LAK on r2SCAN geometries predicts that an O atom (bonded to 1 In, 1 Ga and 1 Zn; 3.36 Å from the defect) at interstitial H (charge -1; as a hydroxyl; nearest metals Ga at 2.4 Å, In at 2.7 Å, Ga at 2.7 Å, In at 2.9 Å and Ga at 3.2 Å) in melt-quenched amorphous InGaZnO₄ (quench rate 3 K/ps) (remark: such values missed their lab check; a learned potential made the glass; it may ionize in a larger cell; metals trap two of the electrons, and in HSE06 such forms are almost never as stable as charge +1) has a NQCC C_Q for ¹⁷O of 4.84 MHz.